In3PAsSb (space group Imm2) by PET-MAD-S 1.6+D3(BJ) (machine-learned potential) → ΔHf -0.28 eV per atom
CoPtNi2Cu2 (space group P3m1), 2 + 2 superlattice by GGA-PBEsol → average volume per atom 11.7 Å³ per atom